Task: estimate the RPBE result for an intact Si–O bond near the interface between SiO2 and Si(001) (0.7 Å into the amorphous SiO2 from interface 1, total charge 0, reaction: among the atoms of Si-O + HF, a step that breaks F-H and forms Si-F and O-H) (remark: one path at one site in one model; not checked against measurements).
Answer: energy of the final state with respect to the neutral site plus free HF 1.00 eV